DFT results

silicon (100) (clean p(2×2) asymmetric-dimer starting surface, HCl uptake 6.8 nm⁻²), recoil ejection of Si2HCl3 from the surface, single 23.22 eV recoil event, entire Si2HCl3 fragment knocked perpendicularly away from the surface, initially held by 2 Si–Si bonds with its Si atom 3.16 Å lower than the highest atom, lateral cell area 1.18 nm², 0 K
functional: r²SCAN molecular dynamics
force pulling the Si2HCl3 back (at 75.73 fs): 0.22 eV/Å
force pulling the Si2HCl3 back (at 87.21 fs): 0.11 eV/Å
force pulling the Si2HCl3 back (at 101.1 fs): -0.55 eV/Å